{"formula": "cubic Dy4PdGa12", "sg": "Im-3m", "xc": "r2SCAN", "bulk elastic modulus [GPa]": 88}
{"formula": "tetragonal ZrNi4Zn8", "sg": "I4/mmm", "xc": "r2SCAN", "bulk elastic modulus [GPa]": 138}